DFT results

1. (11-20)-oriented Mn<sub>4</sub>ZnGaC<sub>2</sub> surface (space group P-6m2), 4.3 Å film: PBEsol work function Φ 4.34 eV
2. In5Ga2Te5Se2 (space group Cm), Bi substituting for In (site 4 of 5), 1 in 15: r²SCAN energy of substitution 0.57 eV